Computed values

[HSE06] N on O's site in amorphous InGaZnO4 of low density (5.53 g/cm³), at an O site originally bonded to Ga at 1.86 Å, Zn at 1.96 Å, In at 2.11 Å (remark: a learned potential made the glass; not checked against measurements, and a related check on crystals missed; a single hole may be bound too weakly; one site in one model): (+1/0) CTL below the CBM = 0.89 eV, (0/-1) CTL below the CBM = 0.85 eV, (+1/0) CTL above the VBM = 1.78 eV, (0/-1) CTL above the VBM = 1.81 eV
[HSE06 (relaxed in HSE06)] chlorine incorporated in place of oxygen in an amorphous In-Ga-O network (In-to-Ga ratio of 2 to 1), at an O site originally bonded to Ga at 1.87 Å, Ga at 1.89 Å, In at 2.41 Å, In at 2.47 Å (remark: a learned potential made the glass; not checked against measurements; one site in one model): (+1/-1) CTL below the CBM = -0.64 eV
[DD-PBE0] nitrogen incorporated in place of oxygen in an amorphous In-Ga-O network (In-to-Ga ratio of 1 to 1), at an O site originally bonded to Ga at 2.02 Å, In at 2.09 Å, In at 2.17 Å, In at 2.33 Å (remark: a learned potential made the glass; not checked against measurements, and a related check on crystals missed; a single hole may be bound too weakly; one site in one model): (+1/0) CTL below the CBM = 1.62 eV, (0/-1) CTL below the CBM = 2.13 eV, (+1/0) CTL above the VBM = 2.15 eV, (0/-1) CTL above the VBM = 1.64 eV
[r2SCAN] V_O in amorphous Ga-Zn-O (Ga:Zn = 1:5 at. ratio), 150-atom sample no. 4 (remark: a learned potential made the glass; not checked against measurements; the RPA puts such levels lower in energy): E_c − E(+2/0), lowest-energy site for each charge state = -0.10 eV